Simulation summary

C<sub>16</sub>H<sub>14</sub>N<sub>2</sub>O<sub>4</sub>S (#4) was studied in r²SCAN+rVV10, where its ΔH<sub>f</sub> equals -0.2 eV atom⁻¹.